{"compound": "conversion of HF and GeH(OH)(GeH3)2 to H2 and GeF(OH)(GeH3)2 in an aqueous medium", "system": "in pure water, 1 M undissociated molecules, continuum solvation only", "method": "LC-ωPBE-D3(BJ)/SMD//B3LYP-D4", "remark": "checked against only a few measurements; the continuum hydrates HF too weakly", "Gibbs energy of reaction at 25 °C [kJ/mol]": -46.2}
{"compound": "atomic F adsorbed on Si(110), with one H on each top Si atom", "system": "coverage 0.80 per nm²", "method": "r²SCAN+rVV10", "remark": "a bond of the surface opens", "net Bader charge on the adsorbate [e]": -0.88, "vacuum level shift on adsorption [eV]": 0.32, "magnitude of the adsorbate's Hirshfeld spin moment [μB]": 0.01}
{"compound": "wurtzite GaN with charge-compensating vacancies on 2.08% of cation sites and 2.08% of N sites", "system": "variable-cell relaxation to zero stress, Ga47N47 supercell", "method": "r2SCAN", "static permittivity perpendicular to c (at fixed strain)": 9.82, "static permittivity along c (at fixed strain)": 11.02}
{"compound": "gas-phase dissociative electron attachment e⁻ + Mo(NtBu)(NMe2)2 → Mo(NtBu)(NMe2)⁻ + NMe2", "method": "ωB97M-V//ωB97X-D3(BJ)", "remark": "not checked against measurements; a ground state's spin is unsure", "thermochemical threshold energy at 0 K [eV]": 2.24}